DD-r2SCAN predicts that Zn on Si's site in 3C-SiC (F-43m) (net spin 2 μB at charge 0 and 1 μB at charge -1) (remark: the carrier changes its orbital on the way; from an extrapolated curve; such barriers missed their lab check, and real ones can be far lower) has a classical barrier for electron capture at charge state 0 (configuration-coordinate diagram) of 1.29 eV and a classical hole-capture energy barrier from the crossing of the configuration-coordinate curves, initial charge -1 of 0.50 eV. DD-r2SCAN predicts that In on Ga's site next to interstitial N in wurtzite GaN (P63mc) (net spin 1 μB at charge +2 and 2 μB at charge +1) (remark: the pair isn't bound at some charges; from an extrapolated curve; such barriers missed their lab check, and real ones can be far lower) has a classical barrier for electron capture at charge state +2 (configuration-coordinate diagram) of 0.91 eV.